DFT results

According to PBE+U, huntite-type Al3GdB4O12 has a theoretical lowest unoccupied minus highest occupied band energy on the Brillouin-zone sampling grid (can exceed the band gap, 0 if smaller than 0.1 eV) of 5.32 eV.

At the PBE+U level, BaMn2Nb2O9 [Cmc21] shows a theoretical lowest unoccupied minus highest occupied band energy on the Brillouin-zone sampling grid (can exceed the band gap, 0 if smaller than 0.1 eV) of 0.11 eV.

At the DFT (r2SCAN) level, CrIn2O5 [Cmcm, no. 63] shows a theoretical lowest unoccupied minus highest occupied band energy on the Brillouin-zone sampling grid (can exceed the band gap, 0 if smaller than 0.1 eV) of 0.18 eV.

According to DFT (r2SCAN), NiNa2RbO3 [Pmmn, no. 59] has a theoretical lowest unoccupied minus highest occupied band energy on the Brillouin-zone sampling grid (can exceed the band gap, 0 if smaller than 0.1 eV) of 0.00 eV.

According to PBE+U, CoCr4Li5O10 [R-3m, no. 166] has a theoretical lowest unoccupied minus highest occupied band energy on the Brillouin-zone sampling grid (can exceed the band gap, 0 if smaller than 0.1 eV) of 2.17 eV.

At the DFT (r2SCAN) level, NiK2RbF6 [I4/m, no. 87] shows a theoretical lowest unoccupied minus highest occupied band energy on the Brillouin-zone sampling grid (can exceed the band gap, 0 if smaller than 0.1 eV) of 0.23 eV.

At the DFT (r2SCAN) level, Mn3Sc2LuO9 [P63cm, no. 185] shows a theoretical lowest unoccupied minus highest occupied band energy on the Brillouin-zone sampling grid (can exceed the band gap, 0 if smaller than 0.1 eV) of 0.95 eV.

At the PBE+U level, Mn3AgO4 [R-3c] shows a theoretical lowest unoccupied minus highest occupied band energy on the Brillouin-zone sampling grid (can exceed the band gap, 0 if smaller than 0.1 eV) of 0.00 eV.

According to DFT (PBE), La2Co3Si2 [P21/c] has a theoretical lowest unoccupied minus highest occupied band energy on the Brillouin-zone sampling grid (can exceed the band gap, 0 if smaller than 0.1 eV) of 0.00 eV.

According to DFT (r2SCAN), tetragonal scheelite BiVO4 [I41/a] has a theoretical lowest unoccupied minus highest occupied band energy on the Brillouin-zone sampling grid (can exceed the band gap, 0 if smaller than 0.1 eV) of 2.37 eV.

At the PBE+U level, CrLi5Na3O6 [P63cm, no. 185] shows a theoretical lowest unoccupied minus highest occupied band energy on the Brillouin-zone sampling grid (can exceed the band gap, 0 if smaller than 0.1 eV) of 2.22 eV.

According to PBE+U, Cs2KNi3F9 [P63/mmc] has a theoretical lowest unoccupied minus highest occupied band energy on the Brillouin-zone sampling grid (can exceed the band gap, 0 if smaller than 0.1 eV) of 5.40 eV.

According to DFT (r2SCAN), MnK3F6 [P-1, no. 2] has a theoretical lowest unoccupied minus highest occupied band energy on the Brillouin-zone sampling grid (can exceed the band gap, 0 if smaller than 0.1 eV) of 1.03 eV.

According to DFT (r2SCAN), Co-åkermanite (CoCa2Si2O7) has a theoretical lowest unoccupied minus highest occupied band energy on the Brillouin-zone sampling grid (can exceed the band gap, 0 if smaller than 0.1 eV) of 2.55 eV.

At the DFT (PBE) level, LiDy3Cr2Co [Cmcm] (remark: 4f levels left out) shows a theoretical lowest unoccupied minus highest occupied band energy on the Brillouin-zone sampling grid (can exceed the band gap, 0 if smaller than 0.1 eV) of 0.00 eV.

At the PBE+U level, CoRuBa2O6 [P3m1, no. 156] shows a theoretical lowest unoccupied minus highest occupied band energy on the Brillouin-zone sampling grid (can exceed the band gap, 0 if smaller than 0.1 eV) of 0.00 eV.

At the DFT (PBE) level, TbFe6Ge6 [Cmcm] (remark: 4f levels left out) shows a theoretical lowest unoccupied minus highest occupied band energy on the Brillouin-zone sampling grid (can exceed the band gap, 0 if smaller than 0.1 eV) of 0.00 eV.

According to PBE+U, Nb2V2Pt4O13 [Imm2, no. 44] has a theoretical lowest unoccupied minus highest occupied band energy on the Brillouin-zone sampling grid (can exceed the band gap, 0 if smaller than 0.1 eV) of 0.00 eV.

According to DFT (r2SCAN), ZrFe5La3O14 [P321, no. 150] has a theoretical lowest unoccupied minus highest occupied band energy on the Brillouin-zone sampling grid (can exceed the band gap, 0 if smaller than 0.1 eV) of 1.97 eV.

At the DFT (PBE) level, Rh3Cr2Sb [P-3m1, no. 164] shows a theoretical lowest unoccupied minus highest occupied band energy on the Brillouin-zone sampling grid (can exceed the band gap, 0 if smaller than 0.1 eV) of 0.00 eV.

At the DFT (PBE) level, In4Co2Nd2Tm3 [Pbam, no. 55] (remark: 4f levels left out) shows a theoretical lowest unoccupied minus highest occupied band energy on the Brillouin-zone sampling grid (can exceed the band gap, 0 if smaller than 0.1 eV) of 0.00 eV.

At the PBE+U level, V3TlO2F6 [P21/c, no. 14] shows a theoretical lowest unoccupied minus highest occupied band energy on the Brillouin-zone sampling grid (can exceed the band gap, 0 if smaller than 0.1 eV) of 1.85 eV.

According to DFT (r2SCAN), CrTlSi2O6 [C222, no. 21] has a theoretical lowest unoccupied minus highest occupied band energy on the Brillouin-zone sampling grid (can exceed the band gap, 0 if smaller than 0.1 eV) of 0.86 eV.

At the DFT (PBE) level, Ca3Er2Ni17Ge8 [Amm2] (remark: 4f levels left out) shows a theoretical lowest unoccupied minus highest occupied band energy on the Brillouin-zone sampling grid (can exceed the band gap, 0 if smaller than 0.1 eV) of 0.00 eV.

According to PBE+U, Fe3AgF10 [Cc, no. 9] has a theoretical lowest unoccupied minus highest occupied band energy on the Brillouin-zone sampling grid (can exceed the band gap, 0 if smaller than 0.1 eV) of 1.91 eV.

According to PBE+U, PbMn2NaF9 [C2/c, no. 15] has a theoretical lowest unoccupied minus highest occupied band energy on the Brillouin-zone sampling grid (can exceed the band gap, 0 if smaller than 0.1 eV) of 1.07 eV.

According to PBE+U, Cr2CaO4 [Pnma, no. 62] has a theoretical lowest unoccupied minus highest occupied band energy on the Brillouin-zone sampling grid (can exceed the band gap, 0 if smaller than 0.1 eV) of 2.78 eV.

At the PBE+U level, Mn6Ca4O13 [Fmm2, no. 42] shows a theoretical lowest unoccupied minus highest occupied band energy on the Brillouin-zone sampling grid (can exceed the band gap, 0 if smaller than 0.1 eV) of 0.51 eV.

According to DFT (PBE), FeRb6Sb3 [P21/m, no. 11] has a theoretical lowest unoccupied minus highest occupied band energy on the Brillouin-zone sampling grid (can exceed the band gap, 0 if smaller than 0.1 eV) of 0.00 eV.

According to DFT (r2SCAN), BiCoAgO4 [R-3, no. 148] has a theoretical lowest unoccupied minus highest occupied band energy on the Brillouin-zone sampling grid (can exceed the band gap, 0 if smaller than 0.1 eV) of 0.00 eV.

According to DFT (r2SCAN), CoSrBaO3 [C2/c, no. 15] has a theoretical lowest unoccupied minus highest occupied band energy on the Brillouin-zone sampling grid (can exceed the band gap, 0 if smaller than 0.1 eV) of 1.72 eV.

According to PBE+U, Rb2MnW3O12 [R-3m] has a theoretical lowest unoccupied minus highest occupied band energy on the Brillouin-zone sampling grid (can exceed the band gap, 0 if smaller than 0.1 eV) of 1.41 eV.